First-principles data

scandium zirconium oxide (Sc₃ZrO) (Cm) was studied in DFT (r2SCAN), where its enthalpy of formation equals -1.3 eV atom⁻¹. Within DFT (r2SCAN), gallium(II) oxide (Pbca) is found to have an enthalpy of formation of -1.8 eV atom⁻¹. lanthanum cobalt gallium oxide (La₂CoGaO₆) (R3̄) was studied in r2SCAN+rVV10, where its enthalpy of formation equals -2.8 eV atom⁻¹. Within r2SCAN+rVV10, silver(I) hexafluorophosphate (Fm3̄m) is found to have an enthalpy of formation of -2.4 eV atom⁻¹. Within r2SCAN+rVV10, CaCdSSe (P3m1) is found to have an enthalpy of formation of -1.4 eV atom⁻¹. magnesium hafnate (R3c) was studied in r2SCAN+rVV10, where its enthalpy of formation equals -3.5 eV atom⁻¹. niobium iridium silicide (NbIrSi) (Pnma) was studied in DFT (r2SCAN), where its enthalpy of formation equals -0.9 eV atom⁻¹. Within DFT (r2SCAN), intermetallic MnAl₃ (I4/mmm) is found to have an enthalpy of formation of -0.2 eV atom⁻¹. As measured, MnAl3 (phase not stated) has a formation enthalpy of -15.3 kcal/mol (298 K).